r²SCAN predicts that Pt2AsP3 [P21] has a mean distance from As to its nearest neighbour of 2.278 Å.